Calculated properties

Ti$_{4}$C$_{3}$Bi in R-3m, #166 was studied in DFT-PBEsol, where its atomic volume equals 12.8 A^3/atom.
Within SG4, Mg$_{4}$PtPdGe$_{2}$ in P-6m2, #187 is found to have an atomic volume of 17.5 A^3/atom.
CaMgPF in P4/nmm, #129 was studied in DFT (LDA), where its E$_{form}$ equals -2.14 eV per atom.
Rb$_{3}$CoH$_{6}$ in Fm-3m, #225 was studied in N12, where its modulus of rigidity (Hill average) equals 13.53 GPa, its isotropic Young's modulus in the Voigt–Reuss–Hill (VRH) scheme equals 33.80 GPa, its elastic stiffness coefficient c$_{11}$ equals 43.59 GPa, its elastic stiffness coefficient c$_{12}$ equals 11.80 GPa and its elastic stiffness coefficient c$_{44}$ equals 12.16 GPa.